Calculated properties

DFT-r2SCAN gives migration of the He interstitial in MoS2 (molybdenum disulfide) [#194] (bulk 2H, charge state 0) an E_mig within the (0 0 1) plane of 0.90 eV.
DFT-r2SCAN predicts that a (001) slab of Ca2 Ga1 Pt2 [#15] (terminated by half a layer of Ga over Ca) has an azimuthally averaged tensile surface stress of 1.3 N/m.
DFT-HSE06 predicts that a (10-1) slab of Ca2 O6 Sc1 Ta1 [#11] (terminated by CaO2 over Ca, from the bulk band edges) has a VBM depth below vacuum of 6.06 eV.
DFT-r2SCAN predicts that a (100) slab of Ba1 Cd2 Pt1 [#63] (terminated by Ba1 Cd2 Pt1 over Ba1 Cd2 Pt1) has a work function Φ of 2.97 eV.